PBEsol predicts that a neutral vacant O site (Va_O) (next to 1 Pt and 2 Sn) in a sheet of SnPtO4 (calculated in a cell of 36 atoms) (remark: doubtful) has an E_vac − E_CBM of 5.4 eV. HSE06 gives an atomically thin sheet of SnAt2 (space group P63mc, No. 186) (3-layer stack) a calculated direct band gap of 1.817 eV and a hole effective mass (harmonic mean over directions) of 2.189 m_0. HSE06 gives a neutral vacant Cu site (Va_Cu) in a sheet of copper aluminum ditelluride (calculated in a cell of 36 atoms) a calculated max. energy gap near EF of 1.757 eV and a highest spin magnetic moment among all atomic sites of 0.095 Bohr magnetons. r2SCAN gives a neutral vacant Cu site (Va_Cu) in Li5CuO4 (space group C2/m, No. 12) (calculated in a cell of 40 atoms) a total magnetic moment per cell of 3 Bohr magnetons and a highest spin magnetic moment among all atomic sites of 0.628 Bohr magnetons. HSE06 predicts that a (100)-oriented CaAgCuSi2 surface (space group I-4m2, No. 119) (t_film = 6.2 Å) has a calculated energy gap of 0.0 eV. HISS gives a (100)-oriented ferrous sulfate surface (space group Pmn21, No. 31) (t_film = 8.9 Å) (remark: not the ground state) an ionisation energy of 8.2 eV. r2SCAN gives NaAgF2 (space group C2/m, No. 12) a volume per atom of 15 Å3/atom. HSE06 gives La-site K (K_La) (12-fold site) in La5Ag2Sn (space group I4/mcm, No. 140) (sublattice concentration 1/20) a D(E) averaged from about 0.4 eV below to about 0.4 eV above EF of 0.955 states/eV per atom. r2SCAN predicts that a (10-10)-oriented ScTi2Zn6 surface (space group P6/mmm, No. 191) (t_film = 6.4 Å) has a workfunction of 4.6 eV. PBEsol gives Al-site Mo (Mo_Al) (site 1 of 3) in aluminum tetraoxycarbide (space group Cmc21, No. 36) (sublattice concentration 1/24) a total magnetic moment per cell of 1 Bohr magnetons. PBEsol gives a neutral Co vacancy (site 2 of 3) in TiWCo4 (space group P-6m2) (36-atom cell) a D(E) averaged from about 0.4 eV below to about 0.4 eV above EF of 1.474 states/eV per atom, a near-EF spin polarization of -3.64 %, a total magnetic moment per cell of 6.417 Bohr magnetons and a highest spin magnetic moment among all atomic sites of 0.672 Bohr magnetons. MACE-MPA-0 (machine-learned potential) predicts that La2Pd4Zn3Hg (space group C222) has a shear modulus (VRH average) of 16.48 GPa, an E_Hill of 46.10 GPa, a largest normal-mode wavenumber at the simulation cell's Brillouin-zone center of 185.8 cm⁻¹, a mixing energy relative to LaPd2Zn2 and LaPd2Hg2 in the I4/mmm structure of 5.660 meV atom⁻¹, a Hill-averaged Poisson ratio of 0.399 and a polycrystalline longitudinal elastic wave velocity vl of 3.315 km s⁻¹.